Calculated properties

Task: estimate the result of a mean-field microkinetic model on optB88-vdW//rev-vdW-DF2 (worse than guessing on published processes) for thermal ALD of NiSi on Ni/Si-terminated NiSi(010) (axes b < a < c) from Ni(Me-amd)2, then SiH3CH3 (doses: 10 Pa for 2 s then 100 Pa for 10 s, with 5 s purges, Me-amd: N,N'-dimethylacetamidinate) (remark: this model missed its lab check; growth from the precursor alone may be false; the precursor already loosens a ligand as it lands; the model has no sink for the precursor's carbon, so any that stays limits growth; saturation is unsure, as dense layers rebuild the surface; unlimited, CVD-like growth from an endless supply of gas, off the film's composition, with solid C favoured; the amount may depend on the film's assumed reach).
Answer: net growth per cycle (GPC) of Ni at 400 °C 2300 atoms/nm² and net growth per cycle (GPC) of Si at 400 °C 4600 atoms/nm²

Q: What does a mean-field microkinetic model on optB88-vdW//rev-vdW-DF2 (worse than guessing on published processes) give for thermal ALD of Ni on Ni(111) from Ni(Me-amd)2, then HCOOH (doses: 10 Pa for 2 s then 100 Pa for 10 s, with 5 s purges, Me-amd: N,N'-dimethylacetamidinate) (remark: this model missed its lab check; the model has no sink for the precursor's carbon, so any that stays limits growth; self-limited growth)?
A: The net growth per cycle (GPC) of Ni at 400 °C is 3.5 atoms/nm².